With HSE06, we obtain for Bi₂Sc₃ZrLa₄Sb₂ (#5) (remark: doubtful: the cell and its end members may not have kept one structure) an energy of mixing from La2Sc2BiSb and La2Zr2BiSb in the I4mm structure of 6.480 meV/atom.